* amorphous SiO2 with 4.1 OH per nm², band of the Si-O stretch of O bonded to Hf and Si (mixed with the bend of OH bonded to Hf and Si; the higher in wavenumber of 2 such; one mode per cell) at the reacting site after the step O-H* + O-Hf(OH)3* → (O)2Hf(OH)2* + H2O (earlier: HfCl4 binds at O-H and loses Cl as HCl, then H2O replaces the grafted group's Cl with OH, releasing HCl (three times)), 1.5 nm² cell: PBEsol (remark: such values missed their lab check in r2SCAN+rVV10; one small patch, and a learned potential made the glass; the product may have lower forms) wave number (harmonic) 1046 cm^-1